With PBEsol, we obtain for InGaB2N4 in Amm2 a density of 5.917 g/cm³, a mean distance to the nearest neighbour of 1.724 Å, a lattice constant a of 2.868 Å, a lattice constant b of 5.780 Å, a lattice constant c of 8.875 Å and a mean distance from the In site to its 4 nearest neighbours of 2.056 Å. In the lab, ZrN (Fm-3m) shows a bulk modulus of 248 GPa. Calculations on rock-salt zirconium nitride with WC yield a bulk modulus of 266 GPa. Calculations on YReOs2Si2 in Cmmm with LDA yield a density of states within about 0.2 eV of the Fermi level of 0.723 states/eV per atom. Calculations on a sheet of Ca2CuO2Br2 (+1.6% biaxial strain in its plane) with PBEsol yield a mean distance to the nearest neighbour of 2.377 Å, a height between the outermost atoms of 5.883 Å, a shortest distance from Br to its first shell of neighbours of 2.942 Å and a longest distance from Br to its first shell of neighbours of 3.083 Å.